r2SCAN predicts that BaMoSe3 [P6_3/mmc] (at 2 GPa) has a density of states within about 0.2 eV of the Fermi level of 0.386 states/eV per atom, a spin polarisation near the Fermi level of 65.58 % and a largest spin moment on one atom of 1.367 μB. BEEF-vdW predicts that Ti2ZnRh5 [I4/mmm] has a density of states within about 0.2 eV of the Fermi level of 0.686 states/eV per atom.